AlMe3 adsorbed on hydroxylated MgO(111), with 13.1 bridging OH per nm², coverage 1.09 per nm², intact
functional: ωB97M-V//r2SCAN+rVV10
remark: not checked against measurements; counts from the monomer, though the vapour can be largely dimers
adsorbate binding energy Eb (more negative = stronger binding): -1.67 eV

interstitial-site C at the 22° asymmetric boundary joining (10 -9 -1 7) and (5 -11 6 7) grain surfaces in Ru (hcp), site ranked 3 of 101 from the most stable by a learned potential, 0.84 solute atoms per nm²
functional: DFT-PBEsol
remark: not checked against measurements
E_seg relative to the most stable site in bulk Ru (negative if bound): -1.78 eV

gas-phase electron-impact dissociative ionization Co(CO)(NO)(PF3) + e⁻ → PF3⁺ + Co(CO)(NO) + 2e⁻
functional: PBE0-D3(BJ)//ωB97X-D3(BJ)
remark: not checked against measurements
thermodynamic threshold energy at 0 K: 12.46 eV

the reaction Al(CH3)2* + RhCl(CO)2* → Al(CH3)2Cl* + Rh(CO)2* on Rh(111)
functional: rev-vdW-DF2
remark: this method missed its lab check
activation barrier with respect to the separately adsorbed reactants: 0.39 eV

diamond cubic silicon, F interstitial defect neighboring a substitutional Au dopant, net spin 1 μB at charge +1 and 2 μB at charge 0
functional: DFT-r2SCAN
remark: it has rearranged away from the named sites; the spin is unsure; such values missed their lab check
FWHM at 0 K of the luminescence from electron capture by a centre of charge +1: 0.06 eV
luminescence band width at 0 K for capture of a hole by the defect with charge 0: 0.04 eV

adsorbed CH on Ir(111) with preadsorbed F at 9.7 atoms/nm², 1.03 nm² cell
functional: rev-vdW-DF2
closest C(ads)–Ir(surf) contact: 2.00 Å
r(C–H) within the adsorbate: 1.10 Å

a free-standing (111) film of 4 cation layers cut from non-polar orthorhombic (Pbcn) HfO2, indexed on a 4.9 × 5.7 × 5.2 Å cell, bare
functional: r2SCAN+rVV10
remark: not checked against measurements; it may have no barrier to the lower form; only metastable
mean nearest-neighbor cation–anion distance in cation layer 1 from the surface (two-face average): 2.046 Å
mean nearest-neighbor cation–anion distance in cation layer 2 from the surface (two-face average): 2.079 Å

the gas-phase dissociative electron attachment e⁻ + ScCl2I → ScClI + Cl⁻
functional: PBE0-D3(BJ)//ωB97X-D3(BJ)
remark: not checked against measurements
thermodynamic threshold energy at 0 K: 1.58 eV